DFT results

Task: estimate the DFT (PBEsol) result for KLaFeTaO6 in F-43m.
Answer: magnetic moment per atom 0.48 μ_B/atom

Task: estimate the revTPSS result for NbVO₄ (niobium vanadium oxide) in Cmmm (+0.75% [001] uniaxial strain).
Answer: magnetic moment per atom 0.33 μ_B/atom

Q: What does rev-vdW-DF2 give for InCrBr₃ (indium chromium bromide) in P2₁/c?
A: The magnetic moment per atom is 0.80 μ_B/atom.

Q: What does vdW-DF-cx give for MnAu₂ intermetallic in I4/mmm?
A: The magnetic moment per atom is 1.34 μ_B/atom.
As measured, it has a saturation moment per atom of 1.16 μB (tetragonal, in a saturating field, field-induced ferromagnetic state, extrapolated to infinite field and 0 K, magnetization).

Q: What does DFT (PBE) give for Mn₃NiAs (manganese nickel arsenide) in P4/mmm (remark: not the ground state)?
A: The magnetic moment per atom is 2.15 μ_B/atom.

Task: estimate the DFT (PBE) result for Hf2VSnSe8 in P-3m1.
Answer: magnetic moment per atom 0.09 μ_B/atom

Q: What does DFT (r2SCAN) give for LiNiBO₃ in Cc?
A: The magnetic moment per atom is 0.33 μ_B/atom.

Task: estimate the DFT (PBE) result for Fe3CoB4 in Pm (-1% uniaxial strain along [001]).
Answer: magnetic moment per atom 0.42 μ_B/atom

Q: What does DFT-LDA give for cubic Sr₂NiWO₆ in Fm-3m?
A: The magnetic moment per atom is 0.20 μ_B/atom.

Q: What does DFT (PBEsol) give for Cu₂MnSnTe₄ (copper manganese tin telluride) in I-42m?
A: The magnetic moment per atom is 0.56 μ_B/atom.

Task: estimate the SCAN result for L12 Fe₃Ni.
Answer: magnetic moment per atom 2.16 μ_B/atom

Task: estimate the DFT-LDA result for FeTe2 in P-3m1 (remark: not the ground state).
Answer: magnetic moment per atom 0.42 μ_B/atom

Q: What does DFT (PBEsol) give for Cu₆FeGeS₈ in F-43m (at 10 GPa)?
A: The magnetic moment per atom is 0.08 μ_B/atom.

Q: What does DFT (PBEsol) give for HfVS4 in Cmmm?
A: The magnetic moment per atom is 0.16 μ_B/atom.

Task: estimate the DFT (PBE) result for CoAu2Ag in Pmm2 (+1% biaxial strain in the (001) plane).
Answer: magnetic moment per atom 0.44 μ_B/atom

Task: estimate the DFT (PBE) result for NaFe₄Sb₁₂ skutterudite (+4.5% (001) biaxial strain).
Answer: magnetic moment per atom 0.17 μ_B/atom

Task: estimate the AM05 result for FeCoNi₂ intermetallic in P-3m1.
Answer: magnetic moment per atom 1.36 μ_B/atom

Task: estimate the AM05 result for CoNi₃O₄ (cobalt nickel oxide) in Cmmm.
Answer: magnetic moment per atom 0.84 μ_B/atom

Task: estimate the DFT (PBEsol) result for CoPtAl intermetallic in P3m1.
Answer: magnetic moment per atom 0.17 μ_B/atom

Task: estimate the DFT-LDA result for Co2Ag3Al in P2/m (on the lattice of Co2Ag3Cu).
Answer: magnetic moment per atom 0.42 μ_B/atom

Q: What does DFT (r2SCAN) give for Gd2Au2GaP in P-6m2 (at 8 GPa)?
A: The magnetic moment per atom is 2.41 μ_B/atom.

Q: What does DFT (r2SCAN) give for FePt₂Ni intermetallic in P-6m2?
A: The magnetic moment per atom is 1.13 μ_B/atom.

Q: What does PBE+U give for MgCoO₂ (magnesium cobalt oxide) in R3m (remark: not the ground state)?
A: The magnetic moment per atom is 0.75 μ_B/atom.

Task: estimate the PW91 result for BaFe₂HfO₆ (barium iron hafnium oxide) in P4/mmm.
Answer: magnetic moment per atom 0.50 μ_B/atom